First-principles data

According to PET-MAD-S 1.6 (machine-learned potential), stannite copper cadmium tin selenide (+1% (001) biaxial strain, out-of-plane dimension fixed) has an energy relative to the unstrained cell of 1.869 meV/atom and a mean in-plane stress, positive in tension of 1.191 GPa.
At the GGA-PBE level, trigonal yttrium gallium nitride YGaN$_{2}$ (P3m1, trigonal) ((0001) in-plane biaxial strain of -1.2%) (remark: doubtful: it includes the strain energy of another functional's geometry) shows an energy relative to the unstrained cell of 6.295 meV/atom.
At the PBEsol+D3 level, gray selenium (Se) ((0001) in-plane biaxial strain of +0.8%) shows an energy relative to the unstrained cell of 0.524 meV/atom and a mean in-plane stress, positive in tension of 0.411 GPa.
According to PET-MAD-S 1.6 (machine-learned potential), monoclinic ordered Ga$_{0.5}$Al$_{1.5}$O$_{3}$ (Cm, monoclinic) ((100) in-plane biaxial strain of -2%) has an energy relative to the unstrained cell of 7.993 meV/atom and a mean in-plane stress, positive in tension of -6.607 GPa.
At the GGA-PBEsol level, HfWTi2O8 (Pmmm) (+2.4% biaxial strain in the (001) plane, other dimensions held) shows an energy relative to the unstrained cell of 22.62 meV/atom and a mean in-plane stress, positive in tension of 13.23 GPa.
According to LDA, rhombohedral ordered Sn$_{0.5}$Ge$_{0.5}$Se (R$\bar{3}$m, rhombohedral) ((0001) in-plane biaxial strain of +2.4%) has an energy relative to the unstrained cell of 8.265 meV/atom and a mean in-plane stress, positive in tension of 2.316 GPa.
At the rSCAN level, cubic strontium titanium trioxide (Pm$\bar{3}$m, cubic) (+2% axial strain along [110] at fixed cross-section) shows an energy relative to the unstrained cell of 4.557 meV/atom and a uniaxial stress, positive in tension of 6.756 GPa.
At the PET-MAD-S 1.6 (machine-learned potential) level, HfZrTi2O8 (Cmm2) (+1% uniaxial strain along [100], other dimensions held) shows an energy relative to the unstrained cell of 1.564 meV/atom and a uniaxial stress, positive in tension of 4.275 GPa.
According to GGA-PBE, hexagonal close-packed aluminium (shear strain of +3% between the [1$\bar{1}$00] and [11$\bar{2}$0] directions) has an energy relative to the unstrained cell of 0.869 meV/atom and a shear stress of 0.907 GPa.
At the GGA-PBEsol level, BaHfN2 (R3m) (-2.4% biaxial strain in the (0001) plane) shows an energy relative to the unstrained cell of 14.68 meV/atom and a mean in-plane stress, positive in tension of -5.171 GPa.
According to SevenNet-l3i5 (machine-learned potential), rhombohedral hafnium zirconium titanium nitride HfZr$_{2}$Ti$_{2}$N$_{5}$ (R$\bar{3}$m, rhombohedral) ((0001) in-plane biaxial strain of -2.4%) has an energy relative to the unstrained cell of 16.13 meV/atom and a mean in-plane stress, positive in tension of -9.878 GPa.
According to vdW-DF2, trigonal ordered Sc$_{0.5}$Al$_{0.5}$N (P3m1, trigonal) (uniaxial [11$\bar{2}$0] strain of +3.6%) has an energy relative to the unstrained cell of 8.740 meV/atom and a uniaxial stress, positive in tension of 5.720 GPa.
At the GGA-PBE level, monoclinic gallium aluminum arsenide GaAl$_{5}$As$_{6}$ (Cm, monoclinic) (uniaxial [100] strain of +2%) shows an energy relative to the unstrained cell of 2.857 meV/atom and a uniaxial stress, positive in tension of 1.955 GPa.
At the r²SCAN level, tetragonal strontium aluminum tantalate (P4/mmm, tetragonal) ((001) in-plane biaxial strain of +1%) shows an energy relative to the unstrained cell of 2.862 meV/atom and a mean in-plane stress, positive in tension of 3.933 GPa.
At the PET-OMat-S (machine-learned potential) level, orthorhombic manganese copper antimonide MnCu$_{7}$Sb$_{4}$ (Amm2, orthorhombic) (uniaxial [001] strain of -1%) shows an energy relative to the unstrained cell of 0.570 meV/atom and a uniaxial stress, positive in tension of -1.094 GPa.
At the SevenNet-l3i5+D3(BJ) (machine-learned potential) level, orthorhombic tridymite (SiO2) (C2221) (+1.6% uniaxial strain along [100], other dimensions held) shows an energy relative to the unstrained cell of 0.741 meV/atom and a uniaxial stress, positive in tension of 1.010 GPa.